{"formula": "CrS2", "sg": "Pnnm", "xc": "DFT (PBEsol)", "remark": "doubtful", "D(E) averaged from about 0.2 eV below to about 0.2 eV above EF [states/eV per atom]": 0.415}
{"formula": "MoReS2Te2", "sg": "P3m1, #156", "xc": "rev-vdW-DF2", "D(E) averaged from about 0.2 eV below to about 0.2 eV above EF [states/eV per atom]": 0.494}
{"formula": "HfVO4", "sg": "R-3m, #166", "xc": "WC", "D(E) averaged from about 0.2 eV below to about 0.2 eV above EF [states/eV per atom]": 0.487, "spin polarization near the Fermi level [%]": 100, "maximum spin magnetic moment on a single atom [Bohr magnetons]": 0.986}
{"formula": "InAs (indium arsenide)", "sg": "Immm, #71", "case": "in the unit cell of InSb", "xc": "DFT-LDA", "D(E) averaged from about 0.2 eV below to about 0.2 eV above EF [states/eV per atom]": 0.443, "average Fermi velocity [10⁵ m/s]": 10.31}